* CsNa2O2Rb (P4mm, tetragonal): HSE calculated Eg 3.59 eV
* BaCd2P2 (I4_1/amd, tetragonal): GGA-PBE ρ 4.58 g cm⁻³, formation energy with respect to competing phases 143 meV per atom, cohesion energy 2.55 eV/atom
* BrCl5Pt3 (P2_1, monoclinic): HSE calculated Eg 2.33 eV
* Sc3TaOs2Cu (I4mm): r²SCAN mean atomic volume 17.9 Å^3/atom
* C3La2N12Na2 (C2/m, monoclinic): r²SCAN mean atomic volume 14.9 Å^3/atom
* O11Ta6V2 (P-3m1, trigonal): GGA-PBE max. atomic moment 1.35 Bohr magnetons, saturation magnetisation μ_0M_s 0.00 T, ferromagnetic stabilization energy relative to the lowest competing magnetic order -10 meV per magnetic atom
* K2Be2MnTe4 (I222): r²SCAN formation energy per atom -0.77 eV/atom
* pyrochlore Cd2O7Os2: r²SCAN net spin moment 0.00 μB per atom
* Na2O9V4 (P4/n, tetragonal), bands: r2scan: constrained RPA (on r²SCAN's bands without spin) partially screened Coulomb interaction U of the frontier d bands (cRPA) 3.3 eV, correlation strength U/W of the frontier d bands from constrained RPA 2.91, ratio of the intersite electron-transfer energy cost to the hopping-induced orbital broadening 2.87
* RbPbSb (Pnma): HSE calculated smallest direct gap 0.68 eV
* BeScSi2Ti (Cmcm, orthorhombic): r²SCAN net spin moment 0.00 μB per atom
* AlCeNi2U (Cmmm, orthorhombic), nonmagnetic calculation: r²SCAN mean atomic volume 18.2 Å^3/atom